DFT results

* a free-standing (0001) film of 7 cation layers cut from wurtzite (P63mc) ZnO, 2×2 cell, with 2 × (OH⁻ added on the positive face and H⁺ added on the negative face), doped with 1 In for Zn and 1 N for O per 36 Å² cell, dopants in the outermost cation layer at the polarization's negative face: one-shot HSE06 on r2SCAN+rVV10 orbitals and geometries (remark: not checked against measurements) solution energy (taking up bixbyite In2O3 and NH3 and giving off wurtzite ZnO and H2O) 0.981 eV per In
* free-standing wurtzite (P6_3mc) AlN(10-10) slab with 6 cation layers, 3×2 cell, bare, doped with 1 In for Al per 92 Å² cell, dopants in the outermost cation layer: r2SCAN on r2SCAN+rVV10 geometries (remark: not checked against measurements) solution energy (taking up wurtzite InN and giving off wurtzite AlN) -0.097 eV per In, ΔE_vac(doped) − ΔE_vac(undoped) with ΔE_vac taken as dopant-side face minus far face -0.17 eV
* free-standing ZrO2 slab (parent phase: monoclinic P21/c, orientation: (001), cation layers: 6), 2×1 cell, bare, doped with 2 In for Zr and 1 O vacancy per 54 Å² cell, dopants in the middle layers: PBEsol on r2SCAN+rVV10 geometries (remark: not checked against measurements; the doped film is only metastable) E_sol(In) per In, bixbyite In2O3 absorbed, monoclinic ZrO2 expelled 0.894 eV per In, magnitude of the doping-induced change in the vacuum-level step 0.29 eV